{"formula": "TiHf2NbC4", "sg": "R3m", "case": "(11-20)-oriented surface, t_film = 4.8 Å", "xc": "DFT-HSE06", "computed bandgap [eV]": 0.00}
{"formula": "HfPtPd2Te8", "sg": "P3m1", "case": "neutral Te vacancy (site 1 of 8), 36-atom cell", "xc": "r2SCAN-L", "density of states within about 0.4 eV of the Fermi energy [states/eV per atom]": 0.403}
{"formula": "InAl2P3", "sg": "P3m1", "case": "neutral missing aluminum atom (v(Al)) (site 2 of 4), simulation box of 48 atoms", "xc": "DFT-r2SCAN", "average outward breathing displacement of the defect's nearest neighbours [Å]": 0.068, "largest displacement of a host atom [Å]": 0.109}
{"formula": "Cr2Al3", "sg": "P4_132", "xc": "HSE12s", "computed bandgap [eV]": 0.00}
{"formula": "Ta3W3Mo", "sg": "Cm", "case": "substitutional rhenium impurity at the tungsten site (Re(W)) (site 1 of 3), site fraction 1/12", "xc": "PET-MAD-S 1.6 (machine-learned potential)", "ΔE_sub [eV]": -0.17}
{"formula": "Ca3SO5", "sg": "Imm2", "xc": "DFT-PBEsol", "heat of formation [eV per atom]": -1.95}
{"formula": "Al3GaSn4Te4", "sg": "Pm", "xc": "rVV10", "K_0 [GPa]": 27}
{"formula": "Hf3Zr2S6Se4", "sg": "Cm", "xc": "rev-vdW-DF2", "hole effective mass m_h* harmonically averaged over directions [mₑ]": 0.611}
{"formula": "LaPd5Al2", "sg": "I4/mmm", "case": "(100) surface, 4.2 Å film", "xc": "DFT-HSE06", "remark": "doubtful: it includes the strain energy of another functional's geometry", "specific surface energy [J m-2]": 1.33}
{"formula": "CuI2Br", "sg": "P2_1/m", "case": "(001)-oriented surface, t_film = 10.3 Å", "xc": "DFT-r2SCAN", "workfunction [eV]": 5.55}
{"formula": "IrNi", "sg": "Pmmn", "xc": "DFT-PBEsol", "computed bandgap [eV]": 0.00}
{"formula": "Pd5Se8", "sg": "I-4m2", "xc": "DFT-r2SCAN", "density of states within about 0.4 eV of the Fermi energy [states/eV per atom]": 0.404}
{"formula": "LiInPb2O6", "sg": "R3", "case": "neutral missing lead atom (v(Pb)) (site 2 of 2), 30-atom supercell, referenced to the pure elements", "xc": "r2SCAN+rVV10", "remark": "doubtful: it includes the strain energy of another functional's geometry", "E_f [eV]": 9.47}
{"formula": "Ca2Al2O5", "sg": "Fmmm", "case": "Zn substituting for Al (4-fold site), 1 in 8", "xc": "r2SCAN+D3(BJ)", "ΔE_sub [eV]": 5.85}
{"formula": "InGa2Sb3", "sg": "Cmc2_1", "case": "(110)-oriented surface, t_film = 8.6 Å", "xc": "DFT-HSE06", "VBM depth below vacuum [eV]": 5.06}
{"formula": "Mn2CoAl", "sg": "F-43m", "case": "substitutional lithium impurity at the cobalt site (Li(Co)), site fraction 1/8", "xc": "PET-OMat-S (machine-learned potential)", "ΔE_sub [eV]": 1.08}
{"formula": "GaAl7P8", "sg": "P3m1", "case": "neutral aluminum on the gallium site (Al(Ga)), simulation box of 64 atoms", "xc": "DFT-HSE06", "computed largest E_g near the Fermi energy [eV]": 2.491, "computed energy of the lowest unoccupied state relative to the highest occupied state [eV]": 2.491}
{"formula": "Ge2TeS2", "sg": "Cc", "case": "neutral missing germanium atom (v(Ge)) (4-fold site), 30-atom supercell, referenced to the pure elements", "xc": "vdW-DF-C09", "remark": "doubtful: it includes the strain energy of another functional's geometry", "E_f [eV]": 1.39}
{"formula": "Au2Sn3", "sg": "R-3c", "case": "(10-11) surface, 11.7 Å film", "xc": "DFT-HSE06", "workfunction [eV]": 4.45}
{"formula": "BaMg2As2O8", "sg": "R-3", "xc": "DFT-r2SCAN", "a-axis lattice constant [Å]": 5.005, "c lattice constant [Å]": 23.40}
{"formula": "FeIn2Se4", "sg": "I-4", "xc": "sX-LDA", "remark": "doubtful", "computed largest E_g near the Fermi energy [eV]": 1.083, "computed energy of the lowest unoccupied state relative to the highest occupied state [eV]": 1.083}
{"formula": "YScAu2Ga2", "sg": "P-3m1", "case": "(11-20) surface, 4.4 Å film", "xc": "DFT-r2SCAN", "specific surface energy [J m-2]": 1.41}
{"formula": "rock-salt PbSe", "case": "substitutional silicon impurity at the lead site (Si(Pb)), 25% Si-doped", "xc": "DFT-HSE06", "computed largest E_g near the Fermi energy [eV]": 0.374, "computed energy of the lowest unoccupied state relative to the highest occupied state [eV]": 0.374, "experiment": "undoped PbSe (NaCl type, Fm-3m): band gap 0.26 eV (at L)"}
{"formula": "FePtNi2", "sg": "I4/mmm", "case": "neutral missing iron atom (v(Fe)), simulation box of 32 atoms", "xc": "DFT-HSE06", "largest local spin magnetic moment μ_spin [μB]": 3.531}
{"formula": "CrIr5", "sg": "Cmmm", "case": "(010)-oriented surface, t_film = 22.7 Å", "xc": "DFT-PBEsol", "workfunction [eV]": 5.35}
{"formula": "PdAl3", "sg": "Pnma", "case": "(100)-oriented surface, t_film = 13.4 Å", "xc": "DFT-HSE06", "remark": "doubtful: it includes the strain energy of another functional's geometry", "specific surface energy [J m-2]": 1.52}
{"formula": "HfTi3O8", "sg": "Cm", "case": "neutral titanium self-interstitial (Ti(i)), 36-atom supercell, referenced to the pure elements", "xc": "DFT-PBEsol", "E_f [eV]": -0.46}
{"formula": "Ti3Mo2Cu", "sg": "P4/mmm", "case": "neutral copper on the molybdenum site (Cu(Mo)), 24-atom supercell, referenced to the pure elements", "xc": "MS0", "remark": "doubtful: it includes the strain energy of another functional's geometry", "E_f [eV]": -0.31}
{"formula": "CrPt5", "sg": "P4/mmm", "xc": "DFT-PBEsol", "remark": "without LO-TO splitting", "top zone-centre optical mode [cm-1]": 274}
{"formula": "Mg2AuZn3", "sg": "R-3m", "xc": "DFT-PBEsol", "K_0 [GPa]": 89}
{"formula": "Ba9Ga4", "sg": "I4/m", "xc": "MACE-MPA-0 (machine-learned potential)", "elastic stiffness constant C11 [GPa]": 20.76, "elastic stiffness constant C12 [GPa]": 12.66, "elastic stiffness constant C13 [GPa]": 12.53, "elastic stiffness constant C33 [GPa]": 26.07, "elastic stiffness constant C44 [GPa]": 9.46}
{"formula": "RbNa2Au3Bi2", "sg": "R-3m", "xc": "SOGGA11", "modulus of rigidity (Hill average) [GPa]": 13.44, "VRH Young's modulus [GPa]": 33.56, "elastic stiffness constant C11 [GPa]": 39.96, "elastic stiffness constant C12 [GPa]": 16.57, "elastic stiffness constant C13 [GPa]": 14.35, "elastic stiffness constant C33 [GPa]": 31.62}